When MoW$_{5}$Ir$_{4}$Ni$_{2}$ (space group Cm) ((001) plane strained biaxially by +1.2%) is calculated with PBEsol, the electronic density of states near the Fermi level (within about 0.4 eV) is 0.763 states/eV per atom, the strain energy is 5.325 meV atom⁻¹ and the ⟨σ$_{∥}$⟩ (tension positive) is 5.033 GPa.
We ran vdW-DF-cx on LaY$_{2}$O$_{4}$ (space group Cmcm) ((001) plane strained biaxially by +1.5%) (remark: doubtful: the average over energy may be far from the value at the Fermi level itself, and can even change the other way) and found that its electronic density of states near the Fermi level (within about 0.4 eV) is 0.276 states/eV per atom.